Calculated properties

* amorphous InGaZnO4 of low density (5.53 g/cm³), O atom (bonded to 2 Ga and 1 Zn; to 1 In, 2 Ga and 1 Zn without the defect; 2.53 Å from the defect) at interstitial H (charge -1; as a hydroxyl; nearest metals Zn at 2.4 Å, Ga at 2.5 Å, In at 2.5 Å, In at 2.8 Å and Ga at 3.2 Å): r2SCAN (remark: not checked against measurements; a learned potential made the glass; metals trap two of the electrons, and in HSE06 such forms are almost never as stable as charge +1; includes a lasting rearrangement of the glass; without the cell's charged background, about 0.2 eV higher per unit of positive charge; with the core hole its sign may differ) ΔEB(O 1s, initial state) with respect to the pristine-film O average 0.10 eV, initial-state contribution to the O 1s binding energy shift, referenced to the same atom with no defect present -0.58 eV
* amorphous In-Ga-Zn oxide (In:Ga:Zn = 2:2:1), O atom (bonded to 2 In and 1 Ga at 1.83 to 2.15 Å), defect-free, quenched sample 4: r2SCAN (remark: such values missed their lab check; a learned potential made the glass) C_Q(¹⁷O) -4.63 MHz, EFG asymmetry parameter η 0.88
* gaseous Rh(thd), name: (2,2,6,6-tetramethyl-3,5-heptanedionato)rhodium: B2GP-PLYP-D3(BJ)//ωB97X-D3(BJ) (remark: a ground state's spin is unsure) triplet energy relative to the singlet (without ZPE) 0.00 eV
* oxygen atom transfer from the adsorbed CH(O)CHCHCHCH ring to the Mo(111) surface to leave adsorbed Cp: r²SCAN+rVV10//rev-vdW-DF2 (remark: the same calculation in rev-vdW-DF2 missed its lab check) ETS − EIS, with the adsorbed reactant as initial state 0.24 eV